DFT results

Formula & Symmetry & System & Functional & Remark & Result \\
\hline
Al5N2P2As & R3m, #160 & - & optB88-vdW & - & DOS within ~0.2 eV of E_F 0.045 states/eV per atom \\
ordered Cd0.25Hg0.75S & P-43m, #215 & - & HSE06 & doubtful: it includes the strain energy of another functional's geometry & mixing enthalpy with respect to F-43m CdS and F-43m HgS 0.492 meV/atom \\
Pd7Ni & Fm-3m, #225 & - & HSE06 & - & lowest zone-center optical phonon frequency (negative if imaginary) 83.64 1/cm \\
Zr8FeNiCo2 & P422, #89 & - & PBEsol & - & formation energy -0.27 eV/atom \\
CaAg5 & F-43m, #216 & - & PBEsol & - & lowest zone-center optical phonon frequency (negative if imaginary) 45.78 1/cm; electron-phonon mass enhancement parameter λ 0.337; electron MFP at 300 K 12.12 nm \\
In3Al4P7 & R3m, #160 & +2.4% uniaxial deformation along [1-100] & PBEsol & - & cell volume per atom 22.7 Å³/atom \\
ordered P2Se0.5S0.5 & P-1, #2 & - & rVV10 & - & cell volume per atom 23.4 Å³/atom \\
CoNi3Ag2 & P2/m, #10 & - & AM05 & doubtful: it includes the strain energy of another functional's geometry & formation energy 0.26 eV/atom \\
KBa2BiO5 & Immm, #71 & - & SevenNet-l3i5 (machine-learned potential) & - & formation energy -1.86 eV/atom \\
LiIrSSe & R3m, #160 & - & MACE-MPA-0 (machine-learned potential) & - & cell volume per atom 21.8 Å³/atom \\
YbAgRuSi2 & F222, #22 & - & LDA & - & DOS within ~0.4 eV of E_F 1.980 states/eV per atom \\
MnInAl2 & I4/mmm, #139 & - & RPA@PBEsol & doubtful: it includes the strain energy of another functional's geometry & formation energy 0.03 eV/atom \\
Na2BeS2 & Ibam, #72 & - & PET-OMAD-S (machine-learned potential) & - & G_VRH 21.58 GPa; E_VRH 54.63 GPa; Hill-averaged Poisson ratio 0.266; speed of sound (longitudinal, polycrystalline) 5.582 km s⁻¹; aggregate shear-wave velocity V_S 3.152 km s⁻¹; Debye temperature derived from elastic moduli 396.7 K \\
Sn2SiGe2 & R3m & at 4 GPa & LDA & - & DOS within ~0.2 eV of E_F 0.108 states/eV per atom \\
VW & Pm-3m, #221 & 1/1 superlattice & r2SCAN & - & ρ 13.52 g/cm3; average nearest-neighbor distance 2.655 Å; lattice constant a 3.066 Å; average distance from W to its 8 nearest neighbors 2.655 Å; average distance from V to its 8 nearest neighbors 2.655 Å \\
W3Co & Pm-3n, #223 & - & r2SCAN & - & computed energy band gap 0.00 eV \\